hcp Ag (space group P63/mmc), +0.75% biaxial strain in the (0001) plane by AM05 -> density of states within about 0.2 eV of the Fermi level 0.296 states/eV per atom, mean Fermi velocity 13.02 10⁵ m/s
Nb₄CN₃ (space group P3̄m1), -2.4% biaxial strain in the (11-20) plane by PBEsol -> density of states within about 0.2 eV of the Fermi level 0.292 states/eV per atom, energy relative to the unstrained cell 27.96 meV/atom, mean in-plane stress, positive in tension -17.67 GPa
HfTi (space group R3̄m) by revPBE -> density of states within about 0.2 eV of the Fermi level 1.610 states/eV per atom, mean Fermi velocity 3.766 10⁵ m/s
PtAgCu₂ (space group R3̄m), -0.8% uniaxial strain along [0001] by PBE -> density of states within about 0.2 eV of the Fermi level 0.375 states/eV per atom, uniaxial stress, positive in tension -1.516 GPa
CsCl-type LiAg (space group Pm-3m) by PBE -> density of states within about 0.2 eV of the Fermi level 0.299 states/eV per atom, shear modulus (Hill average) 13.88 GPa, Young's modulus (Hill average) 37.62 GPa, elastic constant C11 48.47 GPa, elastic constant C12 40.90 GPa, elastic constant C44 30.45 GPa
VNbSe4 (space group Cmmm), +1% biaxial strain in the (001) plane by PBEsol -> density of states within about 0.2 eV of the Fermi level 0.731 states/eV per atom, spin polarisation near the Fermi level 16.73 %, largest spin moment on one atom 0.514 μB, energy relative to the unstrained cell 2.368 meV/atom, mean in-plane stress, positive in tension 1.800 GPa
GeBiInTe4 (space group I-4m2) by PBE (remark: doubtful) -> density of states within about 0.2 eV of the Fermi level 0.295 states/eV per atom
TaNb₂WGe₄ (space group R3m) by LAK -> density of states within about 0.2 eV of the Fermi level 0.481 states/eV per atom